Computed values

1. near-interface P vacancy, Al2O3 on In-terminated (001) InP, 1.9 Å into the InP from interface 2, the lower cation-terminated (001) face of InP against Al2O3, at a site bonded to 4 In: HSE06 (remark: one site in one model; one charge is only metastable; the defect moves or rebonds away from this site; includes a wider rearrangement of the stack; this method missed its lab check) defect transition level (+1/0) above EV of InP 1.71 eV, trap level (+1/0) below EC of InP -0.39 eV, ε(+1/0) − E_VBM, a-Al2O3 3.01 eV, trap level (+1/0) below EC of a-Al2O3 2.43 eV